SCAN predicts that D022 ZrAl3 [I4/mmm] has a mean atomic volume of 17.4 Å3/atom.
HSE06@PBE gives a freestanding sheet of MgSnS2 (+2% uniaxial strain along the shortest lattice vector) a calculated min. direct gap of 2.451 eV.